{"formula": "Al₄P₂AsSb", "sg": "Cm", "case": "ε_[010] = -3%, uniaxial", "xc": "PET-OMAD-S (machine-learned potential)", "energy relative to the unstrained cell [meV/atom]": 5.653, "uniaxial stress, positive in tension [GPa]": -2.596}
{"formula": "Ga₂InBAs₄", "sg": "Pm", "case": "(001) plane strained biaxially by +2.4%", "xc": "SevenNet-l3i5 (machine-learned potential)", "energy relative to the unstrained cell [meV/atom]": 7.120, "mean in-plane stress, positive in tension [GPa]": 2.088}
{"formula": "SnGe₇", "sg": "Pmm2", "case": "(001) plane strained biaxially by -1.6%", "xc": "GGA-PBE", "energy relative to the unstrained cell [meV/atom]": 5.803, "mean in-plane stress, positive in tension [GPa]": -2.164}
{"formula": "In₅PAs₄", "sg": "I4̄m2", "case": "ε_[110] = +3%, uniaxial", "xc": "r²SCAN", "energy relative to the unstrained cell [meV/atom]": 4.272, "uniaxial stress, positive in tension [GPa]": 1.698}
{"formula": "ZrPtS4", "sg": "P2/m", "case": "+6.75% shear strain between [010] and [001]", "xc": "PBE+D3(BJ)", "energy relative to the unstrained cell [meV/atom]": 10.13, "shear stress [GPa]": 2.450}
{"formula": "MnFe2Ni", "sg": "P4/mmm", "case": "-1% uniaxial strain along [001]", "xc": "CHGNet 0.3.0 (machine-learned potential)", "energy relative to the unstrained cell [meV/atom]": 0.154, "uniaxial stress, positive in tension [GPa]": -0.668}
{"formula": "rock-salt titanium nitride", "sg": "Fm3̄m", "case": "ε_[001] = +2%, uniaxial", "xc": "GFN1-xTB (tight binding)", "energy relative to the unstrained cell [meV/atom]": 3.160, "uniaxial stress, positive in tension [GPa]": 5.197}
{"formula": "CdZn₃O₄", "sg": "P3m1", "case": "(0001) plane strained biaxially by -1.5%", "xc": "MACE-MPA-0 (machine-learned potential)", "energy relative to the unstrained cell [meV/atom]": 3.212, "mean in-plane stress, positive in tension [GPa]": -2.598}
{"formula": "orthorhombic tridymite (silica)", "sg": "C222₁", "case": "[001], [010] shear strain component = +1.12%", "xc": "GGA-PBE", "energy relative to the unstrained cell [meV/atom]": 0.229, "shear stress [GPa]": 0.410}
{"formula": "Ge₄SSe₃", "sg": "Pm", "case": "(001) plane strained biaxially by -3%", "xc": "DFT-LDA", "energy relative to the unstrained cell [meV/atom]": 14.76, "mean in-plane stress, positive in tension [GPa]": -3.670}
{"formula": "WMo", "sg": "Cmmm", "case": "(010) plane strained biaxially by -1%", "xc": "PET-OMat-S (machine-learned potential)", "energy relative to the unstrained cell [meV/atom]": 4.720, "mean in-plane stress, positive in tension [GPa]": -4.836}
{"formula": "cubic zinc selenide", "case": "(001) plane strained biaxially by -0.5%", "xc": "GGA-PBEsol", "energy relative to the unstrained cell [meV/atom]": 0.335, "mean in-plane stress, positive in tension [GPa]": -0.399}
{"formula": "monoclinic HfO2", "sg": "P21/c", "case": "+3% uniaxial strain along [100]", "xc": "GGA-PBE", "energy relative to the unstrained cell [meV/atom]": 7.790, "uniaxial stress, positive in tension [GPa]": 7.320}
{"formula": "HfMoCN", "sg": "P3m1", "case": "(0001) plane strained biaxially by -2.4%", "xc": "MACE-MPA-0 (machine-learned potential)", "energy relative to the unstrained cell [meV/atom]": 20.39, "mean in-plane stress, positive in tension [GPa]": -12.54}
{"formula": "SiGe", "sg": "R3m", "case": "+0.5% biaxial strain in the (0001) plane", "xc": "GFN1-xTB (tight binding)", "energy relative to the unstrained cell [meV/atom]": 0.551, "mean in-plane stress, positive in tension [GPa]": 0.753}
{"formula": "CdZn₄S₄Te", "sg": "R3m", "case": "(0001) plane strained biaxially by +2%", "xc": "PET-OMAD-S (machine-learned potential)", "energy relative to the unstrained cell [meV/atom]": 6.499, "mean in-plane stress, positive in tension [GPa]": 2.322}
{"formula": "Ga₂AlAs₃", "sg": "Imm2", "case": "(001) plane strained biaxially by -2%", "xc": "SevenNet-l3i5 (machine-learned potential)", "energy relative to the unstrained cell [meV/atom]": 5.060, "mean in-plane stress, positive in tension [GPa]": -1.709}
{"formula": "Ru₂Rh₃Co₃", "sg": "P3m1", "case": "biaxially strained by +3% in the (0001) plane, cell otherwise fixed", "xc": "PET-OMat-S (machine-learned potential)", "energy relative to the unstrained cell [meV/atom]": 34.07, "mean in-plane stress, positive in tension [GPa]": 13.16}
{"formula": "YScN₂", "sg": "C2/m", "case": "(001) plane strained biaxially by +1%", "xc": "PET-MAD-S 1.6+D3(BJ) (machine-learned potential)", "energy relative to the unstrained cell [meV/atom]": 3.080, "mean in-plane stress, positive in tension [GPa]": 3.724}
{"formula": "MoSeS", "sg": "P-3m1", "case": "+2.4% biaxial strain in the (0001) plane", "xc": "PET-MAD-S 1.6+D3(BJ) (machine-learned potential)", "energy relative to the unstrained cell [meV/atom]": 14.13, "mean in-plane stress, positive in tension [GPa]": 4.644}
{"formula": "Fe₃CoNi₂", "sg": "P4/mmm", "case": "biaxially strained by +2% in the (001) plane, cell otherwise fixed", "xc": "GGA-PBE", "remark": "doubtful", "energy relative to the unstrained cell [meV/atom]": 9.815}
{"formula": "Ca₅ZnO₆", "sg": "P6̄m2", "case": "(0001) plane strained biaxially by -1.5%", "xc": "PET-OMat-S (machine-learned potential)", "energy relative to the unstrained cell [meV/atom]": 4.016, "mean in-plane stress, positive in tension [GPa]": -2.777}
{"formula": "LaSO", "sg": "Cmce", "case": "ε_[100] = +1.5%, uniaxial", "xc": "r²SCAN", "energy relative to the unstrained cell [meV/atom]": 1.550, "uniaxial stress, positive in tension [GPa]": 1.701}
{"formula": "SiCO₄", "sg": "P2", "case": "biaxially strained by +4.5% in the (001) plane, cell otherwise fixed", "xc": "GGA-PBEsol", "energy relative to the unstrained cell [meV/atom]": 27.35, "mean in-plane stress, positive in tension [GPa]": 9.560}
{"formula": "Al₃P₂As", "sg": "P3m1", "case": "+1% strain along the [0001] axis, no transverse cell relaxation", "xc": "SevenNet-l3i5+D3(BJ) (machine-learned potential)", "energy relative to the unstrained cell [meV/atom]": 1.022, "uniaxial stress, positive in tension [GPa]": 1.548}
{"formula": "YScIn₂N₄", "sg": "Pmmm", "case": "ε_[001] = +3%, uniaxial", "xc": "GGA-PBEsol", "energy relative to the unstrained cell [meV/atom]": 9.841, "uniaxial stress, positive in tension [GPa]": 8.303}
{"formula": "TaVCo₄", "sg": "F4̄3m", "case": "ε_[001] = -3.6%, uniaxial", "xc": "GGA-PBEsol", "remark": "doubtful", "energy relative to the unstrained cell [meV/atom]": 13.85}
{"formula": "w-boron nitride", "sg": "P6₃mc", "case": "(0001) plane strained biaxially by +3%", "xc": "r²SCAN", "energy relative to the unstrained cell [meV/atom]": 33.86, "mean in-plane stress, positive in tension [GPa]": 28.71}
{"formula": "VFe3N", "sg": "P4/mmm", "case": "-1.5% biaxial strain in the (110) plane, other dimensions held", "xc": "MACE-MPA-0 (machine-learned potential)", "energy relative to the unstrained cell [meV/atom]": 8.273, "mean in-plane stress, positive in tension [GPa]": -8.446}
{"formula": "Zn₂GaAl₃O₈", "sg": "Cm", "case": "ε_[001] = -1%, uniaxial", "xc": "GGA-PBE", "energy relative to the unstrained cell [meV/atom]": 0.546, "uniaxial stress, positive in tension [GPa]": -1.569}
{"formula": "Si₄CSn₃", "sg": "Pm", "case": "ε_[010] = +3%, uniaxial", "xc": "PET-MAD-S 1.6 (machine-learned potential)", "energy relative to the unstrained cell [meV/atom]": 5.003, "uniaxial stress, positive in tension [GPa]": 2.404}
{"formula": "Pb3WO5BrCl", "sg": "Cmcm", "case": "-3% biaxial strain in the (010) plane, other dimensions held", "xc": "PET-OMat-S (machine-learned potential)", "energy relative to the unstrained cell [meV/atom]": 15.74, "mean in-plane stress, positive in tension [GPa]": -4.511}